LAK on r2SCAN geometries gives an O atom (neighbours Ga at 1.93 Å (which has 4 O), Zn at 1.99 Å (4 O), Ga at 2.06 Å (3 O), Ga at 2.19 Å (5 O); 3.43 Å from the defect) at an O vacancy holding one H (charge 0; as H on metal; the missing O was bonded to 2 Ga and 1 Zn; nearest metals Ga at 1.8 Å, Ga at 1.8 Å, Ga at 3.5 Å, Zn at 3.6 Å and Zn at 3.6 Å) in a-GaZnO (Ga:Zn = 1:1) (remark: a learned potential made the glass; this form is never the stable one in HSE06) a s-orbital spin population in the atom's PAW sphere of 0.011 electrons and a spin-up minus spin-down p occupancy of the atom's PAW sphere of 0.076 electrons.
r2SCAN-D4//ωB97X-D3(BJ) gives the initial complex of SiBr$_{4}$ with Al(C$_{2}$H$_{5}$)$_{3}$ on the gas-phase ligand-exchange pathway to SiBr$_{3}$CH$_{2}$CH$_{3}$ + Al(C$_{2}$H$_{5}$)$_{2}$Br (multiplicity = 1) (remark: not checked against measurements) a relative enthalpy ΔH at 298 K (isolated reactants taken as zero) of -21.1 kJ mol⁻¹.
DFT-r2SCAN gives Si dangling bond back-bonded to two N and one O near the Si$_{2}$N$_{2}$O/Si(001) interface (3.4 Å into the amorphous Si2N2O from interface 2, total charge 0, reaction: Si• + HF → Si-F + H) (remark: one path at one site in one model; the released atom ends up bonded, not free; an end point may not be fully relaxed; the climb out of an intermediate well exceeds this barrier; more than one step, with one saddle converged; the reactants have a lower arrangement; not checked against measurements) a forward activation energy of 0.93 eV.
PBEsol on HSE06 geometries predicts that B on Mg's site next to Sc on Mg's site in MgO (space group Fm-3m) (charge +1, spin 1/2, about Cs symmetry, nucleus: Mg with 6 O at 2.04 to 2.12 Å and 1 B at 2.53 Å, 2.53 Å from the atom with the most spin) has a ²⁵Mg nuclear quadrupole coupling constant of -1.15 MHz and an integrated spin magnetization in the atom's Voronoi volume of 0.008 electrons.
DFT-HSE06 predicts that O-site C complexed with added H near the boundary between amorphous Al$_{2}$O$_{3}$ and the (001) face of bixbyite In$_{2}$O$_{3}$ (0.4 Å deep in a-Al$_{2}$O$_{3}$, measured from interface 1) (remark: one site in one model; shallow levels aren't counted; the passivant doesn't stay bonded at the defect; a nearby site is lower; a lower state of another sort isn't counted; includes a wider rearrangement of the stack; its depth differs with its charge) has a stable charge state with the Fermi level at the valence band maximum of bixbyite In$_{2}$O$_{3}$ of 7 e and an energetically favored defect charge for a Fermi energy at the bottom of the bixbyite In$_{2}$O$_{3}$ conduction band of 5 e.
PBEsol on rescaled r2SCAN geometries predicts that fluorine trapped by the silicon vacancy in nickel disilicide (space group Fm-3m, no. 225) (F coordination: 1 Si + 1 Ni) (remark: not checked against measurements) has a vacancy trapping energy of interstitial fluorine neglecting zero-point energy (positive when trapping is favorable) of 0.92 eV and a trapping energy of interstitial fluorine at the vacancy (positive if trapping is favourable, including r2SCAN zero-point energy) of 0.89 eV.
PBEsol ΔSCF on HSE06 geometries gives a Si atom (bonded to 1 H at 1.48 Å, 2 Si at 2.34 to 2.36 Å and 1 Ge at 2.39 Å; bonded to the added H; 1.5 Å into the Si0.75Ge0.25 from the Si0.75Ge0.25/SiO2 interface at the channel's upper face) at a Si vacancy with added 3 H (charge 0; spin moment 1 μB; 2.9 Å into the Si0.75Ge0.25 from the Si0.75Ge0.25/SiO2 interface at the channel's upper face) in a stack of HfO$_{2}$/SiO$_{2}$ dielectric stack on the (001) surface of Si$_{0.75}$Ge$_{0.25}$ constrained in plane to the Si lattice constant (remark: atoms' shifts narrowly missed their lab check; one small model of the interface; the alloy is an ordered stand-in; the mean of any spin-split line; the frozen core made Si's shifts 12% too large in test molecules) a Si 2p binding energy shift with respect to the same atom without the defect of -0.12 eV.
DD-PBE0 on HSE06 geometries predicts that a silicon substitutional on aluminum neighboring a zirconium substitutional on aluminum in wurtzite aluminium nitride (charge +1, spin 1/2, about C1 symmetry, nucleus: N with 1 Si at 1.73 Å, 2 Al at 1.91 to 1.92 Å and 1 Zr at 2.16 Å, 2.16 Å from the atom with the most spin) has an isotropic hyperfine parameter A$_{iso}$ of ¹⁴N of 2.46 MHz, an axial part b of the ¹⁴N hyperfine interaction (A∥ = a$_{iso}$ + 2b) of 1.38 MHz, a ¹⁴N nuclear quadrupole coupling constant of -1.10 MHz and an integrated spin magnetization in the atom's Voronoi volume of 0.050 electrons.
r2SCAN-D4/SMD//B3LYP-D4 with 12 explicit outer waters gives the aqueous half-reaction [TeO2F4]²⁻ + 2 H⁺ + 2 e⁻ ⇌ [TeOF4]²⁻ + H2O (remark: the method's mean absolute error on like measurements is 0.30 V) a standard reduction potential E° versus the standard hydrogen electrode of 1.08 V.
r2SCAN+rVV10 on r2SCAN geometries predicts that a single added Ir atom in borophosphosilicate glass of composition B:P:Si = 3:2:14 (charge 0 e, most stable site in each amorphous cell, cell-averaged) (remark: not checked against measurements; the glass is a bond-switching model) has a dissolution energy relative to bulk Ir of 4.17 eV and a solution energy relative to a free Ir atom of -3.41 eV.
r2SCAN+rVV10 gives the reaction Si-O + H2 → Si-H + H-O of one molecule with one Si-O bond in normal-density amorphous SiO$_{2}$ generated by bond switching (transition structure for scission of a representative 1.61 Å bond in a 146° Si–O–Si bridge, target Si bound to 4 O, departing O to 2 Si) (remark: the glass is a bond-switching model) a q$_{Bader}$(attacked Si) of 3.21 e, a partial charge (Bader) on the leaving O of -1.54 e, a q$_{Bader}$(attacking H of the molecule) of -0.61 e and an atoms-in-molecules (AIM) net charge of the transferred hydrogen of 0.57 e.
HSE06 ΔSCF on r2SCAN+rVV10 geometries predicts that a surface In atom (bonded to 5 O, and to O of the adsorbate; 1.4 Å below the adsorbate-free surface's top heavy atom; one of 2 alike) beside the adsorbed product of the step OH* + CF3COOH → O2CCF3* + H2O on bixbyite (Ia-3) In$_{2}$O$_{3}$ with a hydroxylated (111) face carrying bridging OH at an areal density of 3.4 nm⁻² (adsorbed at an areal density of 0.56/nm²) (remark: its lab check passed, but had no case like this; its calibration, in a metal, may not carry over; the product may have lower forms) has an E$_{B}$(In 3d5/2) (adsorbate-free surface E$_{vac}$ = 0, calibrated to one experimental line) of 448.47 eV.